Q: What does transition-state theory on HSE06-D3(BJ)//r2SCAN+rVV10 give for the reaction CH3* + H* → CH4(g) (recombinative desorption) at two top atoms that face each other across a trough (Si-CH3 and Ge-H) on otherwise H-covered Si(110) (1.25 nm² cell) (remark: r2SCAN+rVV10 missed its lab check on barriers)?
A: The log₁₀(kf / s⁻¹) from the initial state, T = 400 °C is -6.5, the log₁₀(kf / s⁻¹) from the initial state, T = 600 °C is -2.0, the log₁₀(kf / s⁻¹) from the initial state, T = 800 °C is 0.8 and the log₁₀(kf / s⁻¹) from the initial state, T = 1000 °C is 2.8.

Task: estimate the rev-vdW-DF2 result for the reaction Pt(CH3)2(cod)(g) + (CH3)3CNH2(g) → Pt(s) + CH3C(CH2)NH2(g) + 11/2 C2H4(g) (cod: 1,5-cyclooctadiene) (remark: this method missed its lab check, putting depositions too far uphill).
Answer: ΔE_elec of reaction 3.68 eV, reaction free energy at 200 °C with each gas at 1 bar -0.45 eV, reaction free energy at 300 °C with each gas at 1 bar -1.22 eV and reaction free energy at 400 °C with each gas at 1 bar -1.99 eV